When the fault into which the 1/2[1 -1 1] APB on (1 2 1) relaxes in CsCl-type RuAl (final fault vector about [0.59 -0.59 0.59]) is calculated with r2SCAN (remark: not checked against measurements; it slid to another displacement vector as it relaxed), the antiphase boundary energy is 0.943 J/m².